* clean W(110) surface versus an a-HfO2 surface with 6.7 OH groups per nm², initial uptake of ZrCl4 with no inhibitor, gas-phase precursor at a pressure of 10 Pa: transition-state theory on r2SCAN+rVV10 (no better than guessing on published processes) (remark: this method missed its lab check on sticking probabilities; first steps on ideal surfaces, not a film's selectivity; one patch of a glass that a learned potential made; this approach missed its lab check on selectivity; uptake on HfO2 may be too high; uptake on W(110) may be too high) log10 of the relative uptake rate on W(110) versus HfO2 at 150 °C 0.0, log10 of the relative uptake rate on W(110) versus HfO2 at 250 °C 0.0, log10 of the relative uptake rate on W(110) versus HfO2 at 350 °C 0.0